At the r²SCAN level, Ca₂MgIn₃ (Fmmm) shows an imaginary part of the interband dielectric function at 3 eV of 12 and an imaginary part of the interband dielectric function at 5 eV of 3.9.
At the r2SCAN+rVV10 level, PbLa₃I₃ (I4₁32) shows an imaginary part of the interband dielectric function at 3 eV of 5.7 and an imaginary part of the interband dielectric function at 5 eV of 3.8.
According to r²SCAN, Sc₂Mg₂Hf₃ (Cmmm) has an imaginary part of the interband dielectric function at 3 eV of 10 and an imaginary part of the interband dielectric function at 5 eV of 6.4.
At the r2SCAN+rVV10 level, BaZnBi₂ (I4/mmm) shows an imaginary part of the interband dielectric function at 0.5 eV of 20, an imaginary part of the interband dielectric function at 0.75 eV of 10, an imaginary part of the interband dielectric function at 1 eV of 3.8, an imaginary part of the interband dielectric function at 1.25 eV of 3.1, an imaginary part of the interband dielectric function at 1.5 eV of 4.1 and an imaginary part of the interband dielectric function at 2 eV of 9.1.
According to r²SCAN, ZrTiC (C2/m) has an imaginary part of the interband dielectric function at 3 eV of 10 and an imaginary part of the interband dielectric function at 5 eV of 10.
At the r²SCAN level, YNiGa₆ (P4/mmm) shows an imaginary part of the interband dielectric function at 0.5 eV of 71, an imaginary part of the interband dielectric function at 0.75 eV of 51, an imaginary part of the interband dielectric function at 1 eV of 35, an imaginary part of the interband dielectric function at 1.25 eV of 32, an imaginary part of the interband dielectric function at 1.5 eV of 31 and an imaginary part of the interband dielectric function at 2 eV of 26.
At the r²SCAN level, MgNi₆In₈ (R-3) shows an imaginary part of the interband dielectric function at 3 eV of 13 and an imaginary part of the interband dielectric function at 5 eV of 8.3.
At the r²SCAN level, Ba₆MgAg₅ (Cmmm) shows an imaginary part of the interband dielectric function at 3 eV of 8.1 and an imaginary part of the interband dielectric function at 5 eV of 3.9.